First-principles data

* methylated a-SiO2 (SiOCH model) with 2.8 Si-CH3 and 1.4 OH per nm², H2 adsorbed on a full inhibitor layer of (diethylamino)trimethylsilane (bound by SiMe3(NEt2) + H* → SiC3H9* + C4H11N; 0.7 per nm²), simulation cell cross-section 1.45 nm²: HSE06-D3(BJ)//r2SCAN+rVV10 (remark: r2SCAN+rVV10 missed its lab check on layers' densities and losses; one patch of a glass that a learned potential made; the slab may have a lower form) molecular E_ads, negative for exothermic adsorption -0.09 eV
* H-terminated Si(100)-(2×1), one H per surface dimer atom, AsH3 adsorbed, simulation cell cross-section 1.18 nm²: optB88-vdW//r2SCAN+rVV10 (remark: not checked against measurements) molecular E_ads, negative for exothermic adsorption -0.26 eV